r2SCAN meta-GGA gives a (110)-oriented surface of K2NiO2 (potassium nickel oxide) [I4/mmm, tetragonal] (film thickness 8.3 Å) a CBM depth below vacuum of 2.5 eV.

r2SCAN meta-GGA gives the (001) surface of NaCdAs [Pnma] (8.0 Å film) a CBM depth below vacuum of 2.8 eV.